{"formula": "Sn3Ag12Sb", "sg": "Pmm2", "xc": "GGA-PBEsol", "density of states N(E) averaged over approximately EF ± 0.4 eV [states/eV per atom]": 0.259}
{"formula": "MoP2", "sg": "C2/m", "case": "applied [010]–[001] shear of +3.38%", "xc": "GGA-PBE", "density of states N(E) averaged over approximately EF ± 0.2 eV [states/eV per atom]": 0.241, "E_strain [meV/atom]": 4.477, "stress in shear [GPa]": 2.842}
{"formula": "ordered CdZr0.5Hf0.5O3", "sg": "P4/mmm", "case": "at the lattice parameters of Cd2ZrTiO6", "xc": "GGA-PBEsol", "mean nearest-neighbor separation [Å]": 2.146, "mean bond length between the Hf site and its 6 nearest neighbours [Å]": 1.986}
{"formula": "AgHgBrI", "sg": "P3m1", "case": "under an applied pressure of 3 GPa", "xc": "PBE+D3(BJ)", "a-axis lattice constant [Å]": 3.968, "c-axis lattice parameter [Å]": 23.40, "volumetric mass density [g cm⁻³]": 8.044, "mean nearest-neighbor separation [Å]": 2.846, "minimum first-shell coordination distance d_min of Hg [Å]": 2.851, "maximum first-shell Hg–neighbour separation r_max [Å]": 3.496}
{"formula": "ordered Ga0.75Al0.25As", "sg": "P3m1", "case": "uniaxially strained by +3.6% along [0001]", "xc": "GW (G0W0@PBE)", "computed lowest direct band-gap energy E_dir [eV]": 1.097, "measured": "Ga0.75Al0.25As (alloy, F-43m): band gap = 1.81 eV (film, 300 K, direct, reflectivity)"}
{"formula": "NiCo2Si6", "sg": "P-3m1", "xc": "PET-OMat-S (machine-learned potential)", "volume per atom [Å^3/atom]": 12.9}
{"formula": "Cu2CsBr3", "sg": "Cmcm", "case": "uniaxially strained by -0.5% along [010]", "xc": "GLLB-SC", "harmonic mean of the directional hole effective masses [m₀]": 1.575}
{"formula": "AlNbO4", "sg": "Cmmm", "case": "+3% uniaxial strain along [001]", "xc": "HSE06@PBE", "computed lowest direct band-gap energy E_dir [eV]": 3.624}
{"formula": "Si3Ge2Sn", "sg": "P3m1", "case": "uniaxially strained by +2.25% along [1-100]", "xc": "LDA", "E_strain [meV/atom]": 3.815, "uniaxial tensile stress (negative in compression) [GPa]": 2.682}
{"formula": "CuAl2", "sg": "I4/mmm", "case": "-1.2% biaxial strain in the (001) plane", "xc": "r²SCAN", "(001) out-of-plane strain [%]": 0.883}
{"formula": "LaAl6", "sg": "Pm-3m", "xc": "LDA", "heat of formation [eV/atom]": 0.59}
{"formula": "Sn3S4Se2", "sg": "Cm", "xc": "mBJ", "computed bandgap energy [eV]": 1.59}
{"formula": "Ti2CN", "sg": "R-3m", "xc": "GGA-PBE", "density of states N(E) averaged over approximately EF ± 0.2 eV [states/eV per atom]": 0.340, "⟨vF⟩ [10⁵ m/s]": 5.853, "Drude ħω_p (rms average over x, y and z) [eV]": 6.132, "unscreened plasma energy in the basal plane [eV]": 6.212, "unscreened plasma frequency along c [eV]": 5.968, "orientation-averaged ρλ product [10⁻¹⁶ Ω m²]": 8.557}
{"formula": "B2NP", "sg": "R3m", "case": "(11-20)-plane biaxial strain: +1.6%", "xc": "PET-MAD-S 1.6 (machine-learned potential)", "volume per atom [Å^3/atom]": 9.0}
{"formula": "B2 AuMg", "sg": "Pm-3m", "xc": "GGA-PBEsol", "volumetric mass density [g cm⁻³]": 10.60, "mean nearest-neighbor separation [Å]": 2.824, "a-axis lattice constant [Å]": 3.261, "mean bond length between the Mg site and its 8 nearest neighbours [Å]": 2.824, "measured": "a = 3.266 Å (CsCl type (B2))"}
{"formula": "ZnSiN2", "sg": "P-6m2", "xc": "rev-vdW-DF2", "density of states N(E) averaged over approximately EF ± 0.2 eV [states/eV per atom]": 0.403, "⟨vF⟩ [10⁵ m/s]": 3.393}
{"formula": "Zn3CuO4", "sg": "Cm", "xc": "GGA-PBEsol", "density of states N(E) averaged over approximately EF ± 0.2 eV [states/eV per atom]": 0.392, "DOS spin polarization near EF [%]": -54.03, "maximum atom-resolved spin moment [μB]": 0.532}
{"formula": "SnTiPb2O6", "sg": "Amm2", "xc": "GGA-PBEsol", "computed lowest direct band-gap energy E_dir [eV]": 2.199}
{"formula": "InSe", "sg": "P63/mmc", "xc": "GGA-PBEsol", "remark": "doubtful", "⟨vF⟩ [10⁵ m/s]": 6.473}
{"formula": "Al2Cu3Rh3", "sg": "R-3m", "xc": "GGA-PBEsol", "density of states N(E) averaged over approximately EF ± 0.2 eV [states/eV per atom]": 0.741}
{"formula": "ordered Ge0.75Si0.25O2", "sg": "P2", "case": "applied [001]–[010] shear of +4.5%", "xc": "GGA-PBE", "E_strain [meV/atom]": 7.737, "stress in shear [GPa]": 6.015}
{"formula": "SnAg2Mn", "sg": "Fm-3m", "xc": "GGA-PBE", "net spin moment [Bohr magnetons per atom]": 1.05}
{"formula": "SnZrSr2O6", "sg": "Pmm2", "xc": "GGA-PBE", "computed bandgap energy [eV]": 2.54}
{"formula": "NiFe", "sg": "Pm-3m", "xc": "GGA-PBE", "remark": "doubtful: it includes the strain energy of another functional's geometry", "heat of formation [eV/atom]": 0.10}
{"formula": "LiBr", "sg": "P63mc", "case": "on the lattice of LiCl", "xc": "GGA-PBEsol", "computed bandgap energy [eV]": 5.33, "measured": "unstrained LiBr (NaCl structure, Fm-3m): band gap = 7.6 eV"}
{"formula": "Au5Sr", "sg": "P6/mmm", "xc": "GGA-PBEsol", "remark": "doubtful: it includes the strain energy of another functional's geometry", "heat of formation [eV/atom]": -0.43}
{"formula": "HfAl2PbO6", "sg": "P4/mmm", "xc": "GGA-PBE", "compression modulus [GPa]": 193}
{"formula": "NbKCl6", "sg": "F-43m", "case": "+2.4% equibiaxial strain in (001), other strain components zero", "xc": "HSE06", "computed lowest direct band-gap energy E_dir [eV]": 3.100}
{"formula": "D022 TaPd3", "xc": "GGA-PBEsol", "compression modulus [GPa]": 240}
{"formula": "AgLiClBr", "sg": "P4/mmm", "case": "(100)-plane biaxial strain: -2.4%", "xc": "GGA-PBE", "remark": "without LO-TO splitting", "top zone-centre optical mode [1/cm]": 171}
{"formula": "ordered Zn2Ge0.5Si0.5O4", "sg": "P3m1", "xc": "SevenNet-l3i5 (machine-learned potential)", "remark": "without LO-TO splitting", "top zone-centre optical mode [1/cm]": 867}
{"formula": "BiAgCs2Sb2", "sg": "P-4m2", "xc": "GGA-PBEsol", "volume per atom [Å^3/atom]": 38.0}